DFT results

formula, space group, case, functional, remark, result
FeCoNi3, P4/mmm, "neutral Ni vacancy, Ni-rich", DFT-r2SCAN, -, E_form 1.6 eV
Tl2Ni3F8, C2/m, -, r2SCAN+U, the magnetic order is undecided, net magnetic moment μ 0.5 μ_B/atom
Ca3Mg5Si8O24, P1, -, DFT-r2SCAN, -, E_form -3.2 eV per atom
La3Au7Ge4, C2/m, -, DFT-r2SCAN, -, ρ 11.79 g cm⁻³; energy above the lowest-energy combination of other phases 30 meV atom⁻¹; energy of cohesion 4.32 eV per atom; total density of states (TDOS) at EF 0.35 per eV per atom
Sc4N2S3, C2/m, -, "derived from HSE06, and from the study of doping limits (r2SCAN, against HSE06's band edges)", -, width of the Fermi-level window between the doping limits 1.84 eV
LiHgAsO4, I-4, -, DFT-HSE06, -, K_HSE06 54 GPa; HSE06 shear modulus G 13 GPa; modulus of elasticity (HSE06) 37 GPa
Bi3Se2, R-3m, -, r2SCAN+rVV10, -, net magnetic moment μ 0.0 μ_B/atom
K3Ag2, C2/c, -, DFT-r2SCAN, -, V/N 38 A^3/atom